Computed values

crystal & symmetry & system & theory & remark & result \\
\hline
Ag₃MnP₂O₈ & P1̄ & neutral V_Ag (5-fold site), 42-atom cell & PBEsol+DMFT & - & largest paramagnetic-state d-shell local moment at long times 3.925 μB; maximum instantaneous local moment of a d shell 3.997 μB \\
MnAu₂Al & P4/mmm & neutral Mn_Al, 32-atom cell & PBEsol+DMFT & not the ground state & largest paramagnetic-state d-shell local moment at long times 3.971 μB; maximum instantaneous local moment of a d shell 4.050 μB \\
ZnPbTi₄N₂ & P6̄m2 & O_N, 25% O & PBEsol+DMFT & - & largest paramagnetic-state d-shell local moment at long times 0.229 μB; maximum instantaneous local moment of a d shell 1.642 μB \\
Sc2AlNbO7 & Cm & neutral Nb-on-Sc antisite, 33-atom cell & PBEsol+DMFT & - & largest paramagnetic-state d-shell local moment at long times 1.756 μB; maximum instantaneous local moment of a d shell 2.059 μB \\
Ni₂Ge & P6₃/mmc & Ga_Ni (11-fold site), 1 in 24 & PBEsol+DMFT & - & largest paramagnetic-state d-shell local moment at long times 0.082 μB; maximum instantaneous local moment of a d shell 0.994 μB \\
Nb₆Mn₇ & R3̄m & (101̄1) surface, 4.1 Å film & PBEsol+DMFT & - & largest paramagnetic-state d-shell local moment at long times 1.629 μB; maximum instantaneous local moment of a d shell 2.538 μB; effective mass enhancement 1.866 \\
Ta₄Cr₃C₇ & R3 & - & PBEsol+DMFT & - & largest paramagnetic-state d-shell local moment at long times 1.743 μB; maximum instantaneous local moment of a d shell 2.478 μB \\
LiTiTe₂ & P3̄m1 & - & PBEsol+DMFT & - & largest paramagnetic-state d-shell local moment at long times 0.597 μB; maximum instantaneous local moment of a d shell 1.671 μB; effective mass enhancement 1.586 \\
CaRh₂Al₂ & P4/nmm & - & PBEsol+DMFT & - & largest paramagnetic-state d-shell local moment at long times 0.040 μB; maximum instantaneous local moment of a d shell 1.064 μB; effective mass enhancement 1.037 \\
CuAl2-type Fe₂B & - & Al_B, 1 in 8 & PBEsol+DMFT & - & largest paramagnetic-state d-shell local moment at long times 1.191 μB; maximum instantaneous local moment of a d shell 2.086 μB \\
Ni₆In₂N & Fm3̄m & (111) surface, 4.3 Å film & PBEsol+DMFT & - & largest paramagnetic-state d-shell local moment at long times 0.209 μB; maximum instantaneous local moment of a d shell 1.051 μB; effective mass enhancement 1.875 \\
CrIr₃ & Pm3̄m & (111) surface, 6.5 Å film & PBEsol+DMFT & - & largest paramagnetic-state d-shell local moment at long times 1.481 μB; maximum instantaneous local moment of a d shell 2.621 μB; effective mass enhancement 1.581 \\
MnFeCu₄Ga₆ & I4/mmm & - & PBEsol+DMFT & - & largest paramagnetic-state d-shell local moment at long times 0.927 μB; maximum instantaneous local moment of a d shell 2.102 μB; effective mass enhancement 1.565 \\
η-carbide-type Ti₄Ni₂O & - & Pt_Ni, 1 in 8 & PBEsol+DMFT & - & largest paramagnetic-state d-shell local moment at long times 0.365 μB; maximum instantaneous local moment of a d shell 1.655 μB \\
alpha′-CoFe & - & - & PBEsol+DMFT & - & largest paramagnetic-state d-shell local moment at long times 2.410 μB; maximum instantaneous local moment of a d shell 2.677 μB \\
CuMoO₄ & C2/c & - & PBEsol+DMFT & - & largest paramagnetic-state d-shell local moment at long times 0.801 μB; maximum instantaneous local moment of a d shell 0.928 μB \\
CaZrMn₄Si₄ & P4/mmm & Hf_Zr, 1 in 4 & PBEsol+DMFT & - & largest paramagnetic-state d-shell local moment at long times 2.115 μB; maximum instantaneous local moment of a d shell 2.697 μB \\
Sc₂TiSnN & P4/mmm & Fe_Sn, 12.5% Fe & PBEsol+DMFT & - & largest paramagnetic-state d-shell local moment at long times 1.720 μB; maximum instantaneous local moment of a d shell 2.350 μB \\
NaCl-type GaN & - & vanadium atom occupying a gallium lattice site, 1 in 16 & PBEsol+DMFT & - & largest paramagnetic-state d-shell local moment at long times 1.963 μB; maximum instantaneous local moment of a d shell 2.225 μB \\
FeAsO₄ & Pmn2₁ & (100) surface, 11.6 Å film & PBEsol+DMFT & not the ground state & largest paramagnetic-state d-shell local moment at long times 4.724 μB; maximum instantaneous local moment of a d shell 4.750 μB \\
tetragonal ZnV₂O₄ & - & - & PBEsol+DMFT & not the ground state & largest paramagnetic-state d-shell local moment at long times 1.911 μB; maximum instantaneous local moment of a d shell 2.138 μB \\
Ni2SiO4 & Fd-3m & H substituting for O, 12.5% H & PBEsol+DMFT & - & largest paramagnetic-state d-shell local moment at long times 1.890 μB; maximum instantaneous local moment of a d shell 1.918 μB \\
VRu₄Ge₃ & I4/mmm & - & PBEsol+DMFT & - & largest paramagnetic-state d-shell local moment at long times 0.855 μB; maximum instantaneous local moment of a d shell 1.900 μB \\
Rb2KCoH6 & Fm-3m & - & PBEsol+DMFT & - & largest paramagnetic-state d-shell local moment at long times 0.000 μB; maximum instantaneous local moment of a d shell 1.184 μB \\